Calculated properties

Formula & Symmetry & Functional & Result \\
\hline
Cs4Au2O & I-42m & HSE06 hybrid DFT & computed lowest direct bandgap 1.61 eV \\
Ba2CoMoO6 & Fm-3m & PBEsol+DMFT at 600 K, paramagnetic & largest equal-time local moment along one axis in DMFT 2.89 Bohr magnetons; largest long-time local moment (z component, paramagnetic DMFT) 2.9 Bohr magnetons; DMFT band gap in the paramagnetic phase 1.7 eV \\
ZnFeSn6O8 & F-43m & r2SCAN+rVV10 & mean atomic volume 15.0 Å^3/atom \\
CeLuPaO6 & Cmcm & r2SCAN+U & computed lowest direct bandgap 2.02 eV \\
Si(BO3)Cl & P-1 & vdW-DF-cx & energy per unit area required to peel a layer from the bulk 12.7 meV/Å^2 \\
BaZnBiAs & I4/mmm & r2SCAN meta-GGA & mean atomic volume 28.7 Å^3/atom \\
LiAl(CO3)2 & C2/c & HSE06 hybrid DFT & computed band gap 6.95 eV \\
Cs2BiCl6 & I4/mmm & r2SCAN+rVV10 & magnetic moment per atom 0.00 μB per atom \\
Sr2Cu2O5 & Aem2 & r2SCAN meta-GGA & magnetic moment per atom 0.00 μB per atom \\
NaNbSe2 & P6_3/mmc & GW (G₀W₀@r2SCAN) & computed band gap 1.08 eV \\
K2Ag2GeS4 & Fddd & r2SCAN+rVV10 & E_f -0.80 eV per atom \\
LiZnBO3 & P-6 & r2SCAN meta-GGA & E_f -2.24 eV per atom \\